Calculated properties

Crystal	Symmetry	Case	experiment	Functional	Calculated band gap Eg [eV]
LuTaPtZn	P4mm	on the lattice of ScTaPtZn	-	PW91	0.00
sphalerite ZnSe	-	-	band gap 2.8 eV (bulk)	GW (G0W0 from PBEsol)	2.31
Cs4GaNbBr12	R-3m	on the lattice of Cs4InNbBr12	-	HSE06@PBE	1.86
Sn2HfTiO6	P4/mmm	-	-	hybrid DFT (HSE06)	2.18
CsVMo2O8	P-3m1	-	-	DFT (PBEsol)	0.00
Si2GeO6	C222, no. 21	at p = 10 GPa	-	GLLB-SC	8.55
K2TiTeO6	Amm2, no. 38	-	-	PW91	0.00
ordered LiTa0.5Nb0.5O3	P4/m, no. 83	-	-	DFT (r2SCAN)	2.51